DFT results

compound  space group  case  theory  remark  formation enthalpy [eV atom⁻¹]
In3YLa2Se6  C2/m, no. 12  -  optB88-vdW  doubtful: it includes the strain energy of another functional's geometry  -1.49
Ta2Cr2C3  C2/m, no. 12  -  MACE-MPA-0 (machine-learned potential)  -  -0.46
CdLi2SiSe4  I-42m, no. 121  -  rSCAN  -  -0.95
V2TiC2  Immm, no. 71  -  MACE-MPA-0 (machine-learned potential)  -  -0.68
C3H5NS2  P-1  -  r2SCAN+D4  doubtful: it includes the strain energy of another functional's geometry  -0.13
HgCu5  Cmmm, no. 65  -  DFT (PBEsol)  -  0.07
Na2CsOCl  P4/mbm, no. 127  -  DFT (PBEsol)  -  -1.38
Hf2V6SiGe3  C2  -  PET-OMat-S (machine-learned potential)  -  -0.30
SnTlFe6  P4/mmm, no. 123  FM state  BEEF-vdW  doubtful: it includes the strain energy of another functional's geometry  0.30
GaNiIrLi  F-43m, no. 216  -  RPA@r2SCAN  doubtful: it includes the strain energy of another functional's geometry  -0.37
Al2V5C3  R-3m, no. 166  -  DFT (r2SCAN)  -  -0.64
HfSr3GeO7  I4mm, no. 107  -  SCAN  doubtful: it includes the strain energy of another functional's geometry  -3.12
In2La4O  I4/mmm, no. 139  -  MACE-MPA-0 (machine-learned potential)  -  -1.13
Ag2BeGeSe4  Ama2, no. 40  -  MS-PBEl  doubtful: it includes the strain energy of another functional's geometry  -0.20
SnGeSi10  P3m1, no. 156  -  DFT (PBEsol)  -  0.06
Zn4CdMgO6  P3m1, no. 156  -  DFT (PBEsol)  -  -1.58